Simulation summary

We ran optB88-vdW//rev-vdW-DF2 on the reaction Mo((CH3)3CN)2(N(CH3)2)2* → Mo(CH3C(CH2)(CH3)N)((CH3)3CN)(N(CH3)2)2* + H* on Mo/Si-terminated tetragonal MoSi2(110) (remark: the same calculation in rev-vdW-DF2 missed its lab check) and found that its E_a from the adsorbed reactant is 0.93 eV and its transition-state energy referenced to the vapour-phase reactant is -2.35 eV.

We ran HISS on interstitial O in HfZrO4 (space group Pc) (net spin 1 μB at charge -1 and 0 μB at charge -2) (remark: one charge is never the lowest (negative U); the host also self-traps holes; such barriers missed their lab check, and real ones can be far lower) and found that its Marcus barrier height for hole trapping at the defect with charge -2 is 0.02 eV.

We ran DFT (r2SCAN) on Ta_Cu at the (211) twin boundary in θ-CuAl2 (one solute per 0.74 nm² of boundary area) (remark: not checked against measurements; a lower, rearranged form isn't counted) and found that its E_seg at the most stable segregation site, relative to a substitutional site in bulk CuAl2 (negative if bound) is -0.89 eV.

When AlN with dual cation substitution by In (12.5%) and Y (12.5%) in the layered-hexagonal (h-BN-type) phase, layers held planar (σ = 0, single SQS configuration, Al36In6Y6N48) is calculated with DFT (LDA) (remark: not checked against measurements), the a is 3.414 Å and the c-axis length is 4.356 Å.

We ran LAK on r2SCAN geometries on a Ga atom (bonded to 4 O; 2.74 Å from the defect) at an O vacancy holding two H (charge +2; as one H on metal and a hydroxyl; the missing O was bonded to 2 Ga and 1 Zn; nearest metals Ga at 1.8 Å, Zn at 2.2 Å, Ga at 2.9 Å, Zn at 3.1 Å and Ga at 3.2 Å) in amorphous Ga-Zn oxide (Ga:Zn = 1:1) (remark: such values missed their lab check; a learned potential made the glass) and found that its NQCC C_Q for Ga-71 is 9.7 MHz.

We ran ωB97M-V//ωB97X-D3(BJ) on gaseous TaOI (name: iodooxotantalum) (remark: not checked against measurements; a ground state's spin is unsure; lacks much of the ion's spin-orbit lowering) and found that its EA_adiab is 2.00 eV.

We ran r2SCAN+rVV10 on polar orthorhombic (Pca21) ZrO2 with Sc on 12.5% of the cation sites and compensating vacancies on 3.12% of the O sites ((001) film at 0% biaxial strain, one quasi-random Zr28Sc4O62 cell) (remark: not checked against measurements) and found that its one third of the trace of the static dielectric tensor at fixed strain is 31.2, its film k value (static, out-of-plane, fixed strain) is 45.3, its direction-averaged optical permittivity is 4.94, its static relative permittivity ε_r along the long axis a at constant strain is 21.3, its ε_22(0), electronic plus ionic, at fixed strain is 26.9 and its clamped static relative permittivity along the polar axis c is 45.3.

When the recoil ejection of Cl from the surface of chlorinated α-Al2O3(0001), with 5.1 terminal Cl and 5.1 bridging OH per nm² (kick along the outward normal to the Cl atom, which has 1 Cl-Al bond to the surface and is outermost, 1.37 nm² cell at 0 K) is calculated with r2SCAN molecular dynamics (remark: not checked against measurements; from the kinematics of one elastic head-on hit from behind, so not a sputtering threshold), the minimum He projectile energy E_min for the threshold recoil is 17.3 eV, the minimum Ne projectile energy E_min for the threshold recoil is 6.84 eV, the minimum Ar projectile energy E_min for the threshold recoil is 6.34 eV, the minimum Kr projectile energy E_min for the threshold recoil is 7.56 eV, the minimum Xe projectile energy E_min for the threshold recoil is 9.44 eV and the minimum incident electron energy to transfer the threshold recoil energy is 93.6 keV.

We ran DFT (r2SCAN) on a Ga atom (bonded to 4 O; 3.66 Å from the defect) at an O vacancy holding two H (charge 0; as two H on metals; the missing O was bonded to 3 In and 1 Ga; nearest metals Ga at 1.8 Å, In at 2.3 Å, In at 2.4 Å, In at 2.5 Å and In at 3.6 Å) in amorphous In-Ga-Zn-O (In:Ga:Zn = 10:1:1) (remark: such values missed their lab check; a learned potential made the glass; includes a lasting rearrangement of the glass) and found that its NQCC C_Q for Ga-71 is 12.7 MHz and its asymmetry parameter of the nuclear quadrupole interaction is 0.79.

When SiH3CH3(ads) → SiH2CH3(ads) + H(ads) on Si-terminated NiSi2(111), CH2CHCH2-precovered at 5.2 nm⁻² (in-plane cell area 1.15 nm²) is calculated with harmonic transition-state theory on r2SCAN+rVV10//rev-vdW-DF2 (remark: the same calculation in rev-vdW-DF2 missed its lab check on clean surfaces' barriers; the layer has a lower arrangement that the search missed; the surface itself rearranges; the search may have missed a lower arrangement of the layer), the log10 of the reactive sticking coefficient at 300 °C, neglecting site blocking by the layer is -11.4.

We ran binary-encounter-Bethe (BEB) theory on Hartree-Fock orbitals with an ωB97M-V threshold on gaseous In(OMe)2 (name: dimethoxoindium) (remark: this method missed its lab check) and found that its total electron-impact ionization cross section at the peak is 12.6 Å².

When an O atom (neighbours In at 2.06 Å (which has 5 O), In at 2.08 Å (5 O), In at 2.08 Å (5 O); 2.52 Å from the defect) at an O vacancy (charge +2; the missing O was bonded to 4 In; nearest metals In at 2.4 Å, In at 2.4 Å, In at 2.4 Å, In at 2.5 Å and In at 3.1 Å) in In2O3 with an amorphous structure (convolved with a 1 eV broadening function, energies calibrated on the observed peak of ZnO) is calculated with r2SCAN with half a core hole (remark: not checked against measurements; a learned potential made the glass), the peak absorption cross section at the oxygen K edge (1st peak out of 4) is 1.07 Mb, the O K-edge absorption cross section at the 2nd of 4 peaks is 0.64 Mb, the O K-edge XANES peak cross-section (peak 3 of 4) is 0.66 Mb and the O K-edge XAS intensity at the top of peak 4 of 4 (as a cross section) is 0.60 Mb.

When an ordered monolayer of the alcohol C8H18O (R-OH → RO* + ½ H2, R = octyl) on bare (110) surface of RuAl (3.99 molecules/nm², 1 per cell) is calculated with rev-vdW-DF2 (remark: r2SCAN+rVV10's magnetism here may be an artefact), the number of gauche torsions along the tails, N_g is 0 per cell, the average number of bonds formed with the substrate is 3 per molecule, the mean O_ads–Al_surf bond length is 2.00 Å and the bond distance between the adsorbate O and the surface Ru is 2.35 Å.

When the gas-phase formation of Sn(OH)4 and HCl from Sn(OH)3Cl and H2O by protonolysis is calculated with ωB97M-V//ωB97X-D3(BJ), the H(products) − H(reactants) at 298 K is 56.0 kJ/mol, the Gibbs free energy of reaction at 100 °C and 1 bar is 62.4 kJ/mol, the Gibbs free energy of reaction at 200 °C and 1 bar is 63.8 kJ/mol, the Gibbs free energy of reaction at 300 °C and 1 bar is 65.0 kJ/mol and the Gibbs free energy of reaction at 400 °C and 1 bar is 66.1 kJ/mol.

We ran rev-vdW-DF2 on r2SCAN+rVV10 geometries on one N2 molecule in amorphous Al3O3N (at one cell's bottleneck, in a ring of 5 Al, 1 N and 4 O atoms, centred 1.27 Å from the nearest atom of the undisturbed glass, closest contact N to Al 2.04 Å) (remark: not checked against measurements; a learned potential made the glass; bonds of the glass change; for the intact gas, which may also react with the glass; the gas is partly an ion, which semilocal DFT favours; one of the path's saddles is unconfirmed, so the barrier may be too low; a lower path may be missing) and found that its permeation energy barrier ΔE_perm (top of the easiest pathway through the glass, with the free gas as zero) is 5.36 eV and its diffusion activation energy E_D (maximum along the most favourable pathway through the glass, measured from the most stable site) is 2.99 eV.

When the surface reaction SiCl4(a) → SiCl3(a) + Cl(a) on the Si termination of Mo3Si(110) in the presence of 8.9 preadsorbed Si atoms per nm² (in-plane cell area 1.35 nm²) is calculated with rev-vdW-DF2, the length of the breaking Si-Cl bond in the transition state is 2.19 Å, the absolute value of the transition-state imaginary frequency, frozen slab is 78 cm-1, the net Bader charge on the adsorbate in the activated complex is -0.36 e and the ZPE correction to the forward barrier is -0.03 eV.

We ran optB88-vdW//rev-vdW-DF2 on NH3 adsorbed on Ru(0001) precovered with 1.9 Me-amd per nm² (1.59 nm² cell, Me-amd: N,N'-dimethylacetamidinate) (remark: the same calculation in rev-vdW-DF2 missed its lab check on clean surfaces; the clean surface's cell may differ in width) and found that its change in E_ads with respect to the pristine surface (positive = less strongly bound) is 0.21 eV.

We ran DFT (r2SCAN) on Ti2AlC (space group #194) (MAX phase, shear on the (0001) plane in the [2-1-10] direction, all other stress components relaxed) and found that its Ti-Al bond length (most elongated bond of this type) under a shear strain of 14% is 3.223 Å, its Ti-Al bond length (most elongated bond of this type) under a shear strain of 15.8% is 3.280 Å and its Ti-Al bond length (most elongated bond of this type) under a shear strain of 17.5% is 3.341 Å.

We ran DFT-PBEsol on the band of the symmetric Si-O stretch of O bonded to two Si (mixed with the symmetric Si-O stretch of O bonded to C and Si; skeletal bend at Si bonded to four O; one mode per cell) at the reacting site after the step O-H* + Si(nPr)(OMe)3 → O-Si(OMe)3* + C3H8 on α-cristobalite SiO2(101) with a single-silanol density of 4.9 nm⁻² (in-plane cell area of 1.6 nm²) (remark: the product may have lower forms) and found that its average length of the stretching bonds is 1.622 Å.

When a Ga atom (bonded to 4 O at 1.83 to 1.91 Å) in amorphous In-Ga-Zn-O (In:Ga:Zn = 2:1:3) (defect-free quenched configuration #3) is calculated with HSE06 on r2SCAN geometries (remark: such values missed their lab check; a learned potential made the glass), the NQCC C_Q for Ga-71 is 11.9 MHz.

When the etch step (*Ge)SiHCl2 + HF(g) → *GeH + SiHCl2F(g) (HF breaking the last Si-Ge back bond) on (111)-oriented germanium in which every top surface atom carries one H atom (simulation cell of 1.25 nm²) is calculated with HSE06-D3(BJ)//r2SCAN+rVV10 (remark: r2SCAN+rVV10 missed its lab check on barriers), the forward barrier from the adsorbed state is 1.66 eV, the E_TS (relative to separated reactants) is 1.46 eV and the E_a,rev (from adsorbed products) is 2.40 eV.

When wurtzite-structure AlN containing 12.5 at.% calcium and 12.5 at.% tin relative to total cations (0 GPa, one Al36Ca6Sn6N48 quasirandom supercell, lowest of the unconstrained ferroelectric switching paths found, 48 formula units) is calculated with HSE06 on r2SCAN+rVV10 geometries (remark: not checked against measurements), the ferroelectric switching barrier is 66.7 meV per formula unit.

When polar orthorhombic (Pca21) Hf0.5Zr0.5O2 with Ba on 3.12% of the cation sites and compensating vacancies on 1.56% of the O sites (clamped to the polar phase's (001) plane at -1% biaxial strain, in its own lowest orientation, one quasi-random Zr16Hf15BaO63 cell) is calculated with DFT (r2SCAN) (remark: not checked against measurements), the smallest pseudocubic lattice constant is 5.004 Å, the second-longest pseudocubic lattice parameter is 5.138 Å and the longest pseudocubic lattice constant is 5.235 Å.

When an O atom (bonded to 2 O) of intact adsorbed O3 on clean (110) surface of GaAs (adsorption density 0.74 nm⁻²) is calculated with r2SCAN ΔSCF on r2SCAN+rVV10 geometries (remark: not checked against measurements; at best metastable, as a reacted form is lower; a bond of the surface opens), the initial-state part of the O 1s shift (relative to O bonded to 2 O in gaseous O3) is -4.48 eV.